{"formula": "ZrC", "sg": "Fm-3m", "case": "dissolved Sc, chemical-potential range limited by precipitation of the pure elements or by vacancies forming spontaneously, without other compounds as competing phases", "xc": "r2SCAN", "remark": "this method missed its lab check; this route is in doubt", "equilibrium activation energy for diffusion by the Zr vacancy mechanism, relative to its most stable site (Zr-rich limit) [eV]": 11.96, "equilibrium activation energy Q for diffusion via Zr vacancies in the C-rich limit, measured from its lowest-energy site [eV]": 10.81}
{"formula": "elementary step Ni(C2H5)Cl(ads) + H(ads) → NiCl(ads) + C2H6(ads) on the Al-terminated (10-11) surface of Ni2Al3", "xc": "RPBE//rev-vdW-DF2", "remark": "the saddle is only one stage's, and another may be higher; DFT didn't follow the whole path", "E_act vs. separately adsorbed reactants [eV]": 0.87}
{"formula": "hydroxylated (101) face of α-cristobalite (SiO2) bearing 4.9 Q³ silanols per nm²", "case": "etch step (*O)3Si(SH) + HF(g) + H2O(g) → (*O)3SiF + H2O(g) + H2S(g) (HF replacing SH, with H2O as the proton's relay), A_cell = 1.63 nm²", "xc": "HSE06-D3(BJ)//r²SCAN+rVV10 with a CCSD(T) cluster correction", "remark": "not checked against measurements", "ΔE_ads of the co-adsorbed reactant pair (negative if favorable) [eV]": -1.19}
{"formula": "one rhenium atom on an unsupported 1H-MoSe2 monolayer with two neighbouring columns of selenium removed", "case": "TS for passing through the sheet", "xc": "r²SCAN+rVV10", "remark": "the saddle is unconfirmed", "perpendicular distance from the mid-plane of the sheet [Å]": 0.32, "q_Bader(Re) [e]": 0.10, "Hirshfeld magnetic moment of Re [μ_B]": 0.00, "total magnetisation [μ_B]": 1, "minimum Re–Mo distance [Å]": 2.34, "minimum Re–Se distance [Å]": 2.61}
{"formula": "gas-phase abstraction reaction of B(CH3)3 with CH3 to give B(CH2)(CH3)2 and CH4", "xc": "r²SCAN-D4//ωB97X-D3(BJ)", "remark": "the same calculation in ωB97M-V missed its lab check on activation energies", "enthalpic barrier at 298 K from infinitely separated reactants along the doublet reaction path [kJ mol⁻¹]": 23.8}
{"formula": "P solute atom in the Σ9 (114)/[1-10] symmetric tilt GB of face-centred cubic Cu", "case": "solute at the Cu site with the most free volume, 1 atom per 1.08 nm²", "xc": "r2SCAN", "remark": "this method missed its lab check", "segregation energy relative to a substitutional site in bulk Cu (negative = favorable segregation) [eV]": 0.17}
{"formula": "hexagonal GaN", "case": "Al-Mn pair (Al_{Ga}–Mn_{Ga}), charge -1, spin 5/2, about C1 symmetry, nucleus: Ga with 4 N at 1.90 to 1.96 Å, 3.2 Å from the atom with the most spin, mean of 2 alike", "xc": "DD-PBE0 on HSE06 geometries", "remark": "the isotropic part lacks core polarization", "isotropic hyperfine parameter a(⁶⁹Ga) [MHz]": 9.27, "b(⁶⁹Ga) (axial hf term, A∥ = a + 2b) [MHz]": 0.56}
{"formula": "Nb3Al", "sg": "Pm-3n", "case": "free-standing 0.64 nm thick (110) film, 7 atomic layers, both faces Nb-terminated and cut 0.92 Å above the next Al layer", "xc": "PBEsol on rescaled r²SCAN geometries", "electronic density of states at the Fermi energy, N(E_F) [states/(eV atom)]": 0.893}
{"formula": "hydroxylated wurtzite ZnO(0001), with 5.6 bridging OH per nm²", "case": "surface O atom (bonded to H and 2 Zn; accepting an H bond from O; 0.2 Å above the adsorbate-free surface's top heavy atom) beside the adsorbed product of the step O-H* + In(NMe2)3 → O-In(NMe2)2* + HNMe2, coverage 0.92 per nm²", "xc": "HSE06 ΔSCF on r²SCAN+rVV10 geometries", "remark": "its lab check passed, but had no case like this; the slab has an unscreened polarization field; the slab's own field lowers the top's lines by roughly 0.2 eV against the substrate's; the product may have lower forms; less sure, as electrons probably drifted into a level that the hole pulls down", "O 1s core ionization energy (relative to the vacuum level of the surface with no adsorbate, calibrated using one experimental peak) [eV]": 534.56, "O 1s relative binding energy (substrate line set to zero) [eV]": 1.45}
{"formula": "gas-phase dissociative electron attachment e⁻ + BMe2(tBu) → BMe2⁻ + tBu", "xc": "B2GP-PLYP-D3(BJ)//ωB97X-D3(BJ)", "remark": "not checked against measurements", "thermodynamic energy threshold E_thr at 0 K [eV]": 3.93}
{"formula": "amorphous Ga-Zn-O with Ga:Zn = 1:5", "case": "Zn atom (bonded to 5 O; 3.99 Å from the defect) at an O vacancy (charge 0; the missing O was bonded to 1 Ga and 2 Zn; nearest metals Zn at 1.6 Å, Zn at 1.6 Å, Ga at 2.4 Å, Zn at 2.7 Å and Zn at 2.8 Å)", "xc": "HSE06 on r²SCAN geometries", "remark": "such values missed their lab check; a learned potential made the glass", "⁶⁷Zn NQCC (C_Q) [MHz]": -23.5}
{"formula": "zero-bias MIM junction of FE ZrO2(001) (Pca2_1) with Cu(111) on both sides", "case": "8 cation layers thick, fcc Cu strained to match the film, abrupt interfaces, single domain, polarization referenced to cubic fluorite", "xc": "LDA on r²SCAN+rVV10 geometries", "remark": "the same calculation in HSE06 missed its lab check", "electron barrier height for polarization directed toward the interface [eV]": 2.18, "Schottky barrier for holes Φ_Bp (P toward the contact) [eV]": 1.63}